DFT results

Formula	Case	Functional	Remark	Result
gaseous GaCl2(iPr-amd)	name: dichloro(N,N'-diisopropylacetamidinato)gallium	ωB97X-D3(BJ)	-	Hirshfeld charge on the Ga atom 0.46 e; Hirshfeld charge on each Cl atom -0.26 e; Hirshfeld charge on the N,N'-diisopropylacetamidinato ligand 0.06 e
gaseous GaCl2(NiPr2)⁺	doublet, cation of: dichloro(diisopropylamido)gallium	ωB97X-D3(BJ)	the ion is at best metastable	Hirshfeld charge on the Ga atom 0.56 e; Hirshfeld charge on each Cl atom -0.11 e; Hirshfeld charge on the diisopropylamido ligand 0.66 e; Hirshfeld spin population on the Ga atom 0.03; Hirshfeld spin population on each Cl atom 0.01; Hirshfeld spin population on the diisopropylamido ligand 0.96